First-principles data

trigonal ScGa$_{4}$AlSb$_{6}$ [P3m1] by AM05 (remark: doubtful: it includes the strain energy of another functional's geometry) -> E$_{form}$ -0.15 eV atom⁻¹
tetragonal Ti$_{2}$SiGeTe$_{2}$ [P-4m2] by DFT (LDA) (remark: doubtful: it includes the strain energy of another functional's geometry) -> mixing energy relative to TiGeTe and TiSiTe in the P4/nmm structure 8.727 meV atom⁻¹